WC run on intermetallic AlInMnNi [P4/mmm], under biaxial strain of +3% in the (001) plane finished: magnetic moment per atom = 0.70 μB/atom
MACE-MPA-0 (machine-learned potential) run on intermetallic AgNiCuAl [P4mm] finished: isotropic shear modulus μ (Hill approximation) = 40.10 GPa, VRH-averaged elastic modulus E = 107.7 GPa, second-order elastic constant C11 = 140.9 GPa, second-order elastic constant C12 = 95.02 GPa, second-order elastic constant C13 = 106.1 GPa, second-order elastic constant C33 = 129.1 GPa
AM05 run on skutterudite IrSb3, -1.6% [111] uniaxial strain finished: strain-induced change in total energy = 2.888 meV/atom, uniaxial stress (+ tensile, − compressive) = -2.291 GPa
DFT-PBEsol run on InScN2 (indium scandium nitride) [Pna21] finished: atomic volume = 14.8 Å³/atom
DFT-r2SCAN run on monoclinic NaNiO2 finished: d_min(O–first shell) = 1.900 Å, d_max from O to its first coordination shell = 1.900 Å
PBE+D3 run on Cs2BaPbI6 [P4/mmm] finished: conduction-band effective mass = 0.22 m0
revPBE run on ZnCr2O4 (zinc chromium oxide) [Fd-3m], non-spin-polarized finished: theoretical band gap Eg = 0.00 eV
PBE+D3(BJ) run on W2Mo2SSe7 [P3m1], under biaxial strain of -1.6% in the (0001) plane finished: conduction-band effective mass = 0.55 m0